Computed values

low-density amorphous structure of InGaZnO₄ at 4.75 grams per cubic centimetre, H atom (neighbours In at 1.90 Å (which has 5 O), In at 1.92 Å (5 O); nearest O at 2.67 and 2.75 Å) at interstitial H (charge -1; as H on metal; nearest metals In at 1.9 Å, In at 1.9 Å, Ga at 3.2 Å, Ga at 3.2 Å and Zn at 3.3 Å) / r²SCAN (remark: such values missed their lab check, which had only other elements; a learned potential made the glass; usually not the lowest form at this charge; includes a lasting rearrangement of the glass) / C_Q (e²qQ/h) of ²H 0.058 MHz / quadrupolar asymmetry 0.21